First-principles data

According to SevenNet-l3i5 (machine-learned potential), P at the Se position (site 3 of 4) in orthorhombic TaMo3Se8 (Pmm2) (1 in 16) (remark: doubtful: it includes the strain energy of another functional's geometry) has a substitution energy of 0.54 eV. At the PBE0-1/3 level, orthorhombic Pt2SeSO8 (Amm2) shows a cell volume per atom of 11.6 A^3/atom. At the DFT (PBEsol) level, tetragonal LiTlSe2 (110) (I-42d) (10.5 Å film) shows a γ_surf of 0.35 J/m². According to MS1, monoclinic MgPbSe2 (100) (C2/m) (16.2 Å film) has a valence band maximum below the vacuum level of 4.36 eV. According to HSE06 hybrid DFT, Se at the O position (site 7 of 8) in triclinic SrZrP2O8 (P-1) (1 in 32) has a substitution energy of 4.45 eV. According to DFT (PBEsol), the (10-10) surface of MnAl5 (P-62m) (8.1 Å film) has a computed bandgap energy of 0.00 eV. At the DFT (PBEsol) level, S at the Se position in a sheet of ScAgP2Se6 (1 in 18) shows a computed widest gap in the density of states around EF of 1.532 eV and a computed E_LUMO − E_HOMO of 1.532 eV. At the PET-OMat-S (machine-learned potential) level, hexagonal Co4Ni3 (0001) (P63/m) (9.9 Å film) shows a γ_surf of 2.06 J/m².